Computed values

[PBEsol] Hg2Zn3Se4Te (#160): enthalpy of formation = -0.40 eV atom⁻¹
[HSE06] Li2InScSSe3 (#1): V/N = 25.5 Å3/atom
[HSE06] Al2B2PAs3 (#8): theoretical VBM–CBM gap = 1.20 eV
[mBEEF] CdZrN2 (#141): electron effective mass m* = 0.22 m_e
[PBEsol] CaNiCoC2 (I-4m2): B0 = 138 GPa
[optB88-vdW] Mn2FePtNi2 (#99): average DOS within approximately ±0.2 eV of the Fermi level = 0.737 states/eV per atom, spin polarisation in the vicinity of the Fermi level = -45.46 %, largest local spin magnetic moment μ_spin = 3.466 Bohr magnetons
[r2SCAN] GdAgOSe (#129): elastic stiffness c33 = 105.4 GPa, elastic stiffness c44 = 29.07 GPa, largest local spin magnetic moment μ_spin = 6.920 Bohr magnetons, Hill-averaged Poisson ratio = 0.296, isotropic aggregate VP = 4.067 km/s, speed of sound (shear waves, polycrystal) = 2.190 km/s
[r2SCAN] SnSi4C (Imm2), -3.6% biaxial strain in the (001) plane: average DOS within approximately ±0.2 eV of the Fermi level = 0.205 states/eV per atom, average in-plane stress (tensile positive) = -5.921 GPa
[PBEsol] fluorite-type NpH2, ε_biax = +2.4% in the (001) plane (remark: not the ground state): theoretical density = 11.61 g/cm^3, average nearest-neighbor distance = 2.233 angstrom, shortest center-to-vertex distance in the Np coordination polyhedron = 2.233 angstrom, longest center-to-vertex distance in the Np coordination polyhedron = 2.233 angstrom, out-of-plane strain normal to (001) = -4.076 % [measured: unstrained NpH2 (fluorite, Fm-3m): density 10.41 g/cm³]
[r2SCAN] Mg2RhAu3Zn10 (#8): V/N = 15.7 Å3/atom
[PBEsol] Mn2CoMg (#216) (remark: not the ground state): total magnetic moment per atom = 1.77 Bohr magnetons per atom
[PBEsol] Cd4MnS4Se (#82), ferromagnetic: electron effective mass m* = 0.07 m_e
[r2SCAN] LiPt4PdSb (P4/mmm): theoretical density = 14.63 g/cm^3, average nearest-neighbor distance = 2.706 angstrom, unit-cell edge length a = 3.897 angstrom, cell parameter along the c axis = 7.588 angstrom, average distance from the Li site to its 12 nearest neighbors = 2.752 angstrom
[rev-vdW-DF2] SbTeSe4 (#5): enthalpy of formation = -0.09 eV atom⁻¹
[PBEsol] LaCu6As2 (#123): average DOS within approximately ±0.2 eV of the Fermi level = 0.365 states/eV per atom
[PBE0] Pb2Bi2S5 (P3m1), P3m1 order with 36% unlike pairs (remark: doubtful: it includes the strain energy of another functional's geometry): configurational energy relative to the ordered P-3m1 structure containing 29% unlike pairs = 25.52 meV atom⁻¹
[r2SCAN] IrCu7 (#187): V/N = 13.2 Å3/atom
[MACE-MPA-0 (machine-learned potential)] Pb4S2SeTe (#156): elastic stiffness c11 = 35.83 GPa, elastic stiffness c12 = 40.74 GPa, elastic stiffness c13 = 14.70 GPa, elastic stiffness c33 = 28.51 GPa, elastic stiffness c44 = 7.83 GPa
[HSE06+D3(BJ)] CH3I (#14): theoretical smallest direct gap = 4.453 eV, harmonic mean of the directional hole effective masses = 1.723 m_e
[MACE-MPA-0 (machine-learned potential)] Hf4TiN4 (#87): lowest ω_opt(Γ) (< 0 if imaginary) = 109.5 cm⁻¹
[r2SCAN] Zn5In2S8 (#119), -1.6% axial strain in the [110] direction: harmonic mean of the directional hole effective masses = 0.554 m_e
[PBEsol] NbWNi2Rh2 (#44): enthalpy of formation = -0.09 eV atom⁻¹
[PBEsol] NiPtCuAl3 (Pmm2): average DOS within approximately ±0.2 eV of the Fermi level = 0.432 states/eV per atom
[rev-vdW-DF2] HfZrTiTe6 (#8), under uniaxial strain of +2% in the [010] direction, other dimensions fixed: average DOS within approximately ±0.2 eV of the Fermi level = 0.372 states/eV per atom, strain energy per atom = 2.510 meV atom⁻¹, uniaxial stress σ (positive in tension) = 1.446 GPa
[mBEEF] elpasolite Cs2NaScCl6, ε_biax = -1% in the (001) plane: V/N = 29.6 Å3/atom
[SevenNet-0 (machine-learned potential)] half-Heusler TiPdGe: enthalpy of formation = -0.66 eV atom⁻¹
[HSE06] CaCo2Ge2 (I4/mmm), on the lattice of GdCo2Ge2: average DOS within approximately ±0.4 eV of the Fermi level = 0.237 states/eV per atom
[HISS] LaNiO2 (P4/mmm), +2.4% uniaxial strain along [001]: V/N = 13.4 Å3/atom
[MACE-MPA-0 (machine-learned potential)] Fe2InSi (#123) (remark: without LO-TO splitting): highest-frequency Γ mode without LO–TO splitting = 285 cm⁻¹
[r2SCAN] TiAlO3 (#62), +1.5% axial strain in the [010] direction: average DOS within approximately ±0.4 eV of the Fermi level = 0.239 states/eV per atom, spin polarisation in the vicinity of the Fermi level = 99.92 %, largest local spin magnetic moment μ_spin = 0.925 Bohr magnetons, strain energy per atom = 1.252 meV atom⁻¹, uniaxial stress σ (positive in tension) = 2.978 GPa
[PET-OMat-S (machine-learned potential)] U2Fe2Ga (P4/mbm): elastic stiffness c44 = 53.30 GPa, Hill-averaged Poisson ratio = 0.357
[HSE06+D3(BJ)] C2H7N3O2 (#2), P = 2 GPa: theoretical smallest direct gap = 5.133 eV, harmonic mean of the directional hole effective masses = 3.037 m_e